Simulation summary

[RPBE] AlInTi4C2 (P-6m2, no. 187), neutral indium interstitial (In_i), 32-atom supercell, elemental reference states (remark: doubtful: it includes the strain energy of another functional's geometry): defect formation energy = 2.41 eV
[r2SCAN meta-GGA] InBaBO3F2 (P-62c, no. 190), neutral vacant boron site (Va_B), 48-atom supercell, elemental reference states (remark: doubtful: it includes the strain energy of another functional's geometry): defect formation energy = 10.90 eV